PBEsol+U run on FeTaO4 (iron orthotantalate) (#119), (001)-plane biaxial strain: -3.6% finished: largest spin moment on one atom = 4.184 μB [experimental value: unstrained FeTaO4 (P42/mnm): ordered moment = 2.96 μB (for Fe, 77 K)]